Calculated properties

tetragonal ordered HgSe0.5S0.5 [P-4m2, no. 115] by HSE06 (remark: doubtful: it includes the strain energy of another functional's geometry) => enthalpy of mixing ΔH_mix from the F-43m end members HgS and HgSe 6.605 meV per atom